orthorhombic SbSe [Cmce], element: Sb by r2SCAN meta-GGA -> average Sb 3d5/2 screening shift 0.41 eV